{"formula": "Pnma Rb2ZnCl4(001) on F-43m SiGe(110)", "xc": "r²SCAN+rVV10 with HSE06 band edges", "valence offset (film less substrate) [eV]": -4.20, "conduction offset (film less substrate) [eV]": 0.758}
{"formula": "R-3m ScAlCO(01-12) on Cmcm InI(010)", "xc": "r²SCAN+rVV10", "work of separation [J/m²]": 0.629, "shortest distance across [Å]": 2.36, "interface dipole [eV]": -0.340}
{"formula": "R3̄m BaGeF₆(112̄0)/R3̄m KLaTe₂(0001)", "xc": "r²SCAN+rVV10 with HSE06 band edges", "valence offset (film less substrate) [eV]": -7.97, "conduction offset (film less substrate) [eV]": -1.37}
{"formula": "film of Pnma PtSi(011) on Fm3̄m TaN(100), fit 2", "xc": "r²SCAN+rVV10", "work of separation [J/m²]": 2.08, "shortest distance across [Å]": 1.81, "contact potential [eV]": 1.86}
{"formula": "1L-CaFI/1L-ZrSe₂", "xc": "HSE06 with r²SCAN's spin-orbit shift", "computed lower sheet's gap [eV]": 1.08, "computed upper sheet's gap [eV]": 5.25}
{"formula": "interface of KNbO₃ with YScₓLu₁₋ₓO₃ (x = 0.5) grown on LaScO₃(001)", "xc": "a dielectric-dependent hybrid with spin–orbit coupling", "computed first layer's gap [eV]": 2.79, "computed second layer's gap [eV]": 6.63}
{"formula": "Pm3̄m CsPbF₃(110)/P6₃mc BeO(112̄0)", "xc": "r²SCAN+rVV10 with HSE06 band edges", "valence offset (film less substrate) [eV]": 2.19, "conduction offset (film less substrate) [eV]": -4.65}
{"formula": "Pmn2₁ Cu₂HgSiS₄(010)/I4̄2d CuGaS₂(101)", "xc": "r²SCAN+rVV10 with HSE06 band edges", "valence offset (film less substrate) [eV]": -0.259, "conduction offset (film less substrate) [eV]": -0.802}
{"formula": "film of P6/mmm SrAg₅(0001) on P6₃/mmc GaSe(0001)", "xc": "r²SCAN+rVV10", "shortest distance across [Å]": 2.81, "interface dipole [eV]": -0.250}
{"formula": "film of Pm3̄m ScPt(110) on Fm3̄m KH(110)", "xc": "r²SCAN+rVV10", "shortest distance across [Å]": 2.07, "interface dipole [eV]": 2.56}
{"formula": "orthorhombic Sc₇SiS₅", "sg": "Cmcm, no. 63", "xc": "r²SCAN", "remark": "the crystal is unstable", "energy given off on taking up solid Mg [eV per Mg atom]": 0.36}
{"formula": "film of P4̄3m Cu₃TaS₄(100) on Fdd2 Ag₂O₃(010)", "xc": "r²SCAN+rVV10", "work of separation [J/m²]": 1.64, "shortest distance across [Å]": 1.68, "interface dipole [eV]": -0.340}
{"formula": "film of P6₃/mmc Re(0001) on P6/mmm LaCu₂(0001)", "xc": "r²SCAN+rVV10", "work of separation [J/m²]": 3.58, "shortest distance across [Å]": 2.48, "contact potential [eV]": 0.624}
{"formula": "film of Fm3̄m KF(100) on C2/m Sc₂Si₂O₇(110)", "xc": "r²SCAN+rVV10", "work of separation [J/m²]": 0.696, "shortest distance across [Å]": 2.07, "interface dipole [eV]": -2.93}
{"formula": "film of Pbam Bi₂Al₄O₉(100) on Fd3̄m Ge(110)", "xc": "r²SCAN+rVV10", "work of separation [J/m²]": 1.18, "shortest distance across [Å]": 1.83, "interface dipole [eV]": -1.82}
{"formula": "Pt/AlP(001) contact", "xc": "r²SCAN", "interface energy [J/m²]": -1.91}
{"formula": "film of Pnma NiSi(001) on Fm3̄m CaO(100)", "xc": "r²SCAN+rVV10", "shortest distance across [Å]": 1.82, "interface dipole [eV]": 3.83}
{"formula": "a-Y₀.₆Al₀.₄O₁.₂₉N₀.₁₄–GaN interface", "xc": "r²SCAN with hybrid band edges", "remark": "a learned potential made the glass; this method failed a lab check: barrier for electrons", "electron barrier [eV]": 1.67}
{"formula": "Pd on AlP(110)", "xc": "r²SCAN", "interface energy [J/m²]": -1.65}
{"formula": "Fm-3m LiBr(110) on I-42d CuGaS2(103), fit 4", "xc": "r²SCAN+rVV10 with HSE06 band edges", "valence offset (film less substrate) [eV]": -2.64, "conduction offset (film less substrate) [eV]": 1.31}
{"formula": "Hf₃Ca in contact with a-Al₂O₃", "xc": "r²SCAN", "remark": "a learned potential made the glass", "work function of the parted electrode [eV]": 2.70, "unrelaxed work of separation [J/m²]": 2.80}
{"formula": "Fm-3m NdS(100) on P63/mmc WS2(0001)", "xc": "r²SCAN+rVV10", "remark": "this method failed a lab check: work of separation", "work of separation [J/m²]": 0.583}
{"formula": "1L-WSe₂/1L-ZrS₃", "xc": "r²SCAN+rVV10 with HSE06 band edges", "remark": "this method failed a lab check: barrier for holes", "hole barrier from the lower sheet into the upper [eV]": -1.35}
{"formula": "film of Cc Cu₂SiSe₃(010) on I4̄2d CuGaSe₂(110)", "xc": "r²SCAN+rVV10", "work of separation [J/m²]": 1.13, "shortest distance across [Å]": 2.36, "interface dipole [eV]": 0.320}
{"formula": "Au(111)/Hf-terminated SrHfO₃(101) (orthorhombic perovskite type) stack", "xc": "r²SCAN+rVV10 with HSE06 band edges", "electron barrier [eV]": 3.32}
{"formula": "orthorhombic In₂AlN₃", "sg": "Cmc2₁, no. 36", "xc": "r²SCAN+rVV10", "formation energy [eV/atom]": -0.62}
{"formula": "film of Fm3̄m CeO₂(111) on P6₃/mmc BN(0001)", "xc": "r²SCAN+rVV10", "work of separation [J/m²]": 0.365, "shortest distance across [Å]": 1.56, "interface dipole [eV]": -0.674}
{"formula": "film of Fd3̄m LaRh₂(110) on Fm3̄m Li₂S(110), fit 2", "xc": "r²SCAN+rVV10", "remark": "this method failed a lab check: work of separation", "work of separation [J/m²]": 1.53}
{"formula": "film of Fm3̄m LaMg₃(110) on Fm3̄m VN(100)", "xc": "r²SCAN+rVV10", "work of separation [J/m²]": 1.96, "shortest distance across [Å]": 2.11, "contact potential [eV]": -0.0549}
{"formula": "Pt3Ag on amorphous Al2O3", "xc": "r²SCAN", "remark": "a learned potential made the glass; this method failed a lab check: effective work function on HfO₂", "effective work function [eV]": 4.83}
{"formula": "TiAl(101) on BaO-ended BaZrO3(001) (cubic perovskite structure)", "xc": "r²SCAN+rVV10", "spacing [Å]": 2.69}
{"formula": "film of Fm3̄m Ag(100) on I4/mmm Rb₂HgO₂(001)", "xc": "r²SCAN+rVV10", "shortest distance across [Å]": 3.84, "interface dipole [eV]": 1.44}